First-principles data

Crystal, System, Functional, Remark, "pre-modification mean Bader charge, lifted surface Mo bonded to 4 added Br [e]", "Mean Bader charge after the modification, lifted surface Mo bonded to 4 Br of the added atoms [e]", "Mo–Mo distance prior to modification, averaged over the intact back bonds of a lifted surface Mo that ends up bound to 4 added Br [Å]", "Mean Mo–Mo back-bond length after modification (intact bonds, lifted surface Mo bound to 4 added Br) [Å]"
"initially bare Mo(211), after adsorbing 16.5 Br per nm²", 0.97 nm² cell, r2SCAN+rVV10, "a rebuilt layer, which a real surface needn't reach; r2SCAN+rVV10's magnetism here may be an artefact", -0.16, 1.15, 2.723, 3.101